Computed values

Calculations on the vacancy–H complex (V(Hf)–Hᵢ) in HfO₂ [Pca2₁] (in its lowest form at each charge) with DFT-r2SCAN (remark: not checked against measurements) yield a P_min (q = -1, EF at VBM), lowest principal value of the elastic dipole tensor Pij (P > 0 for expansion) of -2.1 eV, a middle of the three eigenvalues of the elastic dipole P, charge state q = -1, Fermi level pinned at the VBM, P > 0 for expansion of 7.4 eV and a largest principal value of the elastic dipole tensor in charge state -1 with the Fermi level at the VBM (positive for lattice expansion) of 14.6 eV. Calculations on B on C's site next to interstitial O in 4H-SiC [P63mc] (in its lowest form at each charge) with DFT-HSE06 (remark: not checked against measurements) yield a P_min (q = -1, EF at VBM), lowest principal value of the elastic dipole tensor Pij (P > 0 for expansion) of 12.7 eV, a middle of the three eigenvalues of the elastic dipole P, charge state q = -1, Fermi level pinned at the VBM, P > 0 for expansion of 13.6 eV and a largest principal value of the elastic dipole tensor in charge state -1 with the Fermi level at the VBM (positive for lattice expansion) of 35.6 eV. Calculations on Ga at the Si position in quartz (SiO₂) [P3₂21] (in its lowest form at each charge) with HSEsol (remark: the supercell may bias an open shell's anisotropy; not checked against measurements) yield a minimum principal component of the elastic dipole tensor for q = 0 (positive = expansive) of 0.0 eV, an intermediate eigenvalue of the elastic dipole tensor in charge state 0 (positive for lattice expansion) of 1.3 eV and an elastic dipole tensor, max. principal value (q = 0, > 0 for expansion) of 3.7 eV. Calculations on the Li–H complex (Li(Ga)–Hᵢ) in beta-Ga₂O₃ [C2/m] (in its lowest form at each charge) with DFT-HSE06 (remark: the supercell may bias an open shell's anisotropy; not checked against measurements) yield a minimum principal component of the elastic dipole tensor for q = 0 (positive = expansive) of -1.7 eV, an intermediate eigenvalue of the elastic dipole tensor in charge state 0 (positive for lattice expansion) of 2.5 eV and an elastic dipole tensor, max. principal value (q = 0, > 0 for expansion) of 6.7 eV.